Calculated properties

Within rev-vdW-DF2//r²SCAN+rVV10, CF2 on α-quartz SiO2(10-10) with 7.6 vicinal OH nm⁻² (coverage 0.76 per nm², reacted: CHOF2 (with OH from the surface, on Si)) (remark: the same calculation in r2SCAN+rVV10 missed its lab check; other products may be lower) is found to have a reactive adsorption energy from the gas (negative if exothermic) of -1.10 eV.

Within r2SCAN, a Zn atom (bonded to 4 O; 2.31 Å from the defect) at interstitial H (charge +1; as a hydroxyl; nearest metals Zn at 2.3 Å, In at 2.4 Å, Ga at 2.6 Å, In at 2.6 Å and Ga at 2.8 Å) in In-Ga-Zn oxide (amorphous, 1:2:1 metal atomic ratio) (remark: such values missed their lab check; a learned potential made the glass) is found to have a quadrupole coupling C_Q of ⁶⁷Zn of 26.8 MHz and a field-gradient asymmetry η of 0.29.

A surface F atom (bonded to Si of the adsorbate; 0.3 Å above the adsorbate-free surface's top heavy atom) beside reacted SiMe3Cl (split into C3H9FSi (with F from the slab, with no bond to the surface) and Cl (on In)) on fluorinated bixbyite In2O3(111), with 3.4 bridging F per nm² (coverage 0.56 per nm²) was studied in PBEsol ΔSCF on r²SCAN+rVV10 geometries (remark: its lab check passed, but had no case like this; other products may be lower), where its core-level F 1s binding energy (from the vacuum level of the adsorbate-free surface, calibrated to one measured line) equals 691.97 eV.

The band of the Hf-O stretch of OH bonded to Hf and In (mixed with the symmetric In-C stretch of CH3 bonded to In; In-O stretch of OH bonded to Hf and In; one mode per cell) at the reacting site after the step O-H* + InMe3 → O-InMe2* + CH4 on OH-covered monoclinic HfO2(-111) (2.3 terminal OH nm⁻², 2.3 bridging OH nm⁻²) (1.3 nm² cell) was studied in PBEsol (remark: not checked against measurements; another conformer than in r2SCAN+rVV10; noisy force constants; the product may have lower forms; less sure, as it couples to atoms that were held; rough, from few k-points), where its infrared intensity (per cell, summed over both in-plane directions) equals 78 km/mol.

Within LAK on r²SCAN geometries, an O atom (bonded to 3 In and 1 Zn; 3.68 Å from the defect) at an O vacancy holding one H (charge +1; as H on metal; the missing O was bonded to 3 In; nearest metals In at 2.1 Å, In at 2.2 Å, In at 2.5 Å, Zn at 3.1 Å and Zn at 3.1 Å) in amorphous ternary oxide containing indium and zinc in a mole ratio of 2 to 1 (remark: such values missed their lab check; a learned potential made the glass) is found to have a quadrupole coupling C_Q of ¹⁷O of 3.52 MHz.

A W atom (bonded to 5 S at 2.37 to 2.41 Å; 2.4 Å from the defect's centre; 3.0 Å into the monolayer WS2 from the other interface) at an S vacancy (charge -1; spin moment 1 μB; 1.5 Å into the monolayer WS2 from the interface) in a stack of amorphous HfO2 on monolayer WS2 was studied in HSE06 on HSE06+D3(BJ) geometries (remark: one small model of the interface), where its intrinsic-atomic-orbital (IAO) charge of W (ground state) equals 0.34 e.

Within binary-encounter-Bethe (BEB) theory on G0W0 levels//ωB97X-D3(BJ), gaseous BH2(NEt2) (name: (diethylamino)borane) (remark: not checked against measurements) is found to have a total electron-impact ionization cross section at 10 eV of 0.0429 Å², a total electron-impact ionization cross section at 12 eV of 0.334 Å², a total electron-impact ionization cross section at 15 eV of 1.76 Å², a total electron-impact ionization cross section at 20 eV of 5.51 Å², a total electron-impact ionization cross section at 30 eV of 11.1 Å² and a total electron-impact ionization cross section at 50 eV of 15.6 Å².

Interstitial C (charge -1; spin moment 1 μB; 0.9 Å into the 4H-SiC from the interface; nearest its centre are C at 0.0 Å, C at 1.5 Å and C at 1.6 Å) in a stack of SiO2 on 4H-SiC(1-100) was studied in PBEsol on HSE06 geometries (remark: atoms' shifts narrowly missed their lab check; one small model of the interface; includes a wider rearrangement of the stack; atoms move off their sites), where its initial-state Si 2p binding-energy shift caused by the defect (one atom 2.7 Å from the defect's centre) equals -1.45 eV, its initial-state Si 2p binding-energy shift caused by the defect (one atom 2.8 Å from the defect's centre, the lower in value of 2 sorts there) equals -0.49 eV, its initial-state Si 2p binding-energy shift caused by the defect (one atom 2.8 Å from the defect's centre, the higher in value of 2 sorts there) equals -0.25 eV, its initial-state C 1s binding-energy shift caused by the defect (one atom 3.0 Å from the defect's centre) equals -0.53 eV, its initial-state Si 2p binding-energy shift caused by the defect (mean over 2 atoms 3.0 Å from the defect's centre) equals -0.34 eV and its initial-state Si 2p binding-energy shift caused by the defect (mean over 2 atoms 3.1 Å from the defect's centre) equals -0.23 eV.

Within r²SCAN+rVV10//rev-vdW-DF2, adsorbed SiHI2 on CoSi(100) (mixed Co/Si termination, CH2CHCH2 precoverage 3.4 nm⁻²) (1.17 nm² cell) (remark: the same calculation in rev-vdW-DF2 missed its lab check on clean surfaces; the layer rearranges into a higher form than its reference, and a lower one may exist; the slab's lower magnetic state isn't used) is found to have a formation energy (against HI(g), SiH4(g) and H2(g)) of -2.97 eV and a change in adsorption energy from the clean surface (positive if weaker) of 1.16 eV.

Within HSE06 + a hydrogenic model with r²SCAN's band mass, Br_S in galena (lead(II) sulfide) (remark: spin-orbit coupling matters here, and is left out; this method missed its lab check) is found to have a transition level above valence band (+1/0) of 0.80 eV and a transition level below conduction band (+1/0) of 0.00 eV.

An O atom (bonded to 1 Ga and 2 Zn; 3.28 Å from the defect) at interstitial H (charge +1; as a hydroxyl; nearest metals Ga at 2.3 Å, Zn at 2.4 Å, Zn at 2.4 Å, Ga at 2.7 Å and Zn at 2.7 Å) in amorphous In-Ga-Zn oxide (In:Ga:Zn = 1:3:2) was studied in r2SCAN (remark: such values missed their lab check; a learned potential made the glass), where its quadrupole coupling C_Q of ¹⁷O equals 5.45 MHz and its field-gradient asymmetry η equals 0.43.

Within PBEsol ΔSCF on r²SCAN+rVV10 geometries, an N atom (bonded to 2 H and N) of intact adsorbed N2H4 on bare Al(111) (coverage 0.91 per nm²) (remark: not checked against measurements) is found to have a core-level N 1s binding-energy shift (relative to N bonded to 2 H and N in gaseous N2H4, after adding the adsorbate-free surface's work function) of -1.71 eV.

An N atom (in C8H20N2OTa; bonded to 2 C and Ta) of the adsorbed product of the step O-Ta(NtBu)(NEt2)2* + H2O → O-Ta(NtBu)(NEt2)(OH)* + HNEt2 (earlier: Ta(NtBu)(NEt2)3 binds at O-H and loses NEt2 as HNEt2) on (0001) face of hexagonal-phase La2O3 after hydroxylation, with OH at an areal density of 10.0 nm⁻² (coverage 0.83 per nm²) was studied in r²SCAN ΔSCF on r²SCAN+rVV10 geometries (remark: not checked against measurements; one of several forms of this termination; the surface is metastable, as it has a lower form; the product may have lower forms), where its initial-state part of the N 1s shift (relative to N bonded to 2 C and Ta in gaseous Ta(NtBu)(NEt2)3) equals -0.77 eV.

A surface Zn atom (bonded to 3 O, and to S of the adsorbate; 0.1 Å above the adsorbate-free surface's top heavy atom; Zn-O 1.91 to 2.01 Å, Zn-adsorbate S 2.43 Å) beside reacted H2S (split into SH (on Zn) and H (on O)) on clean wz-ZnO(10-10) surface (coverage 0.75 per nm²) was studied in PBEsol ΔSCF on r²SCAN+rVV10 geometries (remark: its lab check passed, but had no case like this; its calibration, in a metal, may not carry over; other products may be lower), where its core-level Zn 2p3/2 binding energy (from the vacuum level of the adsorbate-free surface, calibrated to one measured line) equals 1026.26 eV.

Within r²SCAN+rVV10, a surface Zn atom (bonded to 4 O; 2.6 Å below the adsorbate-free surface's top heavy atom) beside the adsorbed product of the step O-BCl2* + H2O → O-BCl(OH)* + HCl (earlier: BCl3 binds at O-H and loses Cl as HCl) on amorphous InGaZnO4 with 6.9 OH per nm² (coverage 0.86 per nm²) (remark: one small patch, and a learned potential made the glass; the surface is metastable, as it has a lower form; the product may have lower forms) is found to have a shortest bond length Zn-O of 1.90 Å and a longest bond length Zn-O of 2.02 Å.

TaN(100) slab (cubic polymorph), initially bare, with O surface coverage of 7.8 atoms per square nanometre (0.77 nm² cell) was studied in r²SCAN+rVV10 (remark: a rebuilt layer, which a real surface needn't reach; from a provisional projection; r2SCAN+rVV10's magnetism here may be an artefact; the starting surface has a lower form), where its mean O-Ta ICOHP (added O bonded to 2 Ta) equals -6.82 eV and its mean O-Ta bond order ICOBI (added O bonded to 2 Ta) equals 0.88.